DFT results

orthorhombic CaF2, (001) surface plane, 13.9 Å thick layer; DFT-PBEsol; mean distance to the closest neighbouring atom 2.264 Å; separation of the film's two opposite outermost atomic planes 12.82 Å; minimum nearest-neighbour distance 2.209 Å
Ta2MoCN2 [#38], (010) surface plane, 18.2 Å thick layer; DFT-r2SCAN; mean distance to the closest neighbouring atom 2.047 Å; separation of the film's two opposite outermost atomic planes 17.21 Å; minimum nearest-neighbour distance 1.982 Å
CrTaN2 [Cm], (010) surface, 6.2 Å film; DFT-PBEsol (remark: not the ground state); mean distance to the closest neighbouring atom 1.932 Å; separation of the film's two opposite outermost atomic planes 4.401 Å; minimum nearest-neighbour distance 1.767 Å
NiAl3 [#166], (11-20) surface plane, 4.3 Å thick layer; DFT-PBE; mean distance to the closest neighbouring atom 2.520 Å; separation of the film's two opposite outermost atomic planes 2.925 Å; minimum nearest-neighbour distance 2.389 Å